Zn$_4$MgS$_3$Se$_2$ [R3m] was studied in GGA-PBEsol, where its orientationally averaged effective hole mass (harmonic average) equals 0.378 m_e, its G$_H$ equals 27.10 GPa, its Hill-averaged Young's modulus equals 71.69 GPa, its C$_{11}$ equals 106.8 GPa and its C$_{12}$ equals 51.16 GPa.
Within optB88-vdW, InSc$_2$Zn [Cmcm] is found to have an atomic volume of 20.5 Å^3/atom.
ordered Ga$_{0.5}$Al$_{0.5}$P [P2/m] was studied in r²SCAN, where its softest optical mode frequency at q = 0 (negative if unstable) equals 81.80 cm⁻¹, its average κ$_L$ at 300 K equals 36.49 W/m·K and its average lattice thermal conductivity of the isotopically pure crystal at 300 K equals 37.34 W/m·K.
AuNi$_4$Zr [F$\bar{4}$3m] was studied in HISS, where its D(E) averaged from about 0.2 eV below to about 0.2 eV above E$_F$ equals 0.382 states/eV per atom.
Sc6SiGeC2 [Fm-3m] was studied in GGA-PBEsol, where its compression modulus equals 114 GPa.
Within DD-PBE0, ScRbTe$_2$ [P6$_3$/mmc] (keeping the RbYTe$_2$ lattice) is found to have a computed band gap of 1.88 eV.
Sn$_2$YMg [P4/mmm] (strained +1.5% in shear between [001] and [110]) was studied in HISS, where its computed band gap equals 0.00 eV.
Within r2SCAN+D3(BJ)-ATM, Ga$_3$InPSb$_2$As [Pmm2] (-3% strain applied along the [001] axis) is found to have an atomic volume of 25.9 Å^3/atom.
In$_2$MgS$_4$ [I$\bar{4}$2m] was studied in GGA-PBEsol, where its electron effective mass m* equals 0.20 m_e.
Within HSE06, Ga$_2$AuTi [P4/mmm] is found to have a computed band gap of 0.00 eV.
Within HSE06+D3(BJ), NbSnS2Se2 [P-6m2] is found to have an atomic volume of 20.6 Å^3/atom.
rocksalt CsF [Fm$\bar{3}$m] (biaxial ε$_∥$ = +2.25%, (001) plane) was studied in WC, where its orientationally averaged effective hole mass (harmonic average) equals 1.809 m_e, its strain energy equals 4.074 meV/atom and its mean in-plane stress σ$_∥$ (positive = tensile) equals 0.995 GPa.